TiSnSe4 in Pmn21 by MACE-MPA-0 (machine-learned potential) (remark: doubtful: it includes the strain energy of another functional's geometry) -> relative energy taking the P3m1 atomic ordering with 0% unlike-species pairs as zero 4.271 meV/atom
In4TeSe2S in No. 156, P3m1 ordered phase, 25% dissimilar pairs by PBE+D3 (remark: doubtful: it includes the strain energy of another functional's geometry) -> relative energy taking the P3m1 atomic ordering with 0% unlike-species pairs as zero -0.582 meV/atom